Within DFT-r2SCAN, an O atom (bonded to 2 In and 2 Zn; 3.55 Å from the defect) at interstitial H (charge -1; as H on metal; nearest metals Zn at 1.8 Å, In at 2.0 Å, Zn at 2.1 Å, Ga at 3.1 Å and Ga at 3.4 Å) in amorphous InGaZnO4 (cooled at 3 K/ps) (remark: not checked against measurements; a learned potential made the glass; usually not the lowest form at this charge; includes a lasting rearrangement of the glass; without the cell's charged background, about 0.2 eV higher per unit of positive charge; with the core hole its sign may differ) is found to have an O 1s BE shift (initial state only) vs. mean O BE of the defect-free film of -0.23 eV and an initial-state contribution to the O 1s binding energy shift, referenced to the same atom with no defect present of -0.03 eV.